the reaction HCHO* → HCO* + H* on Ru(0001) precovered with 5.9 C2H5 per nm², 1.02 nm² cell by harmonic transition-state theory on rev-vdW-DF2 (remark: this method missed its lab check on clean surfaces' barriers; any barrier to entering the layer is left out) -> log10 of the reactive uptake coefficient at 300 °C, excluding site blocking by the layer 0.0
reaction AlH3(N(CH3)3)* → AlH2(N(CH3)3)* + H* on Ir(111) precovered with 2.5 Me-amd per nm², 1.61 nm² cell, Me-amd: N,N'-dimethylacetamidinate by harmonic transition-state theory on r²SCAN+rVV10//rev-vdW-DF2 (remark: the same calculation in rev-vdW-DF2 missed its lab check on clean surfaces' barriers; may be too fast, as any rise to the separated fragments isn't counted) -> log10 of the reactive uptake coefficient at 300 °C, excluding site blocking by the layer 0.0
the reaction Mo((CH3)3CN)2Cl2* → Mo((CH3)3CN)2Cl* + Cl* on Mo(110) precovered with 9.1 NH per nm², 1.75 nm² cell by harmonic transition-state theory on RPBE//rev-vdW-DF2 (remark: the layer has a lower arrangement that the search missed; the barrier may be far too high, as the path may not begin at the reactant's lowest pose; no saddle was found on the path; may be too fast, as any rise to the separated fragments isn't counted) -> log10 of the reactive uptake coefficient at 300 °C, excluding site blocking by the layer -15.3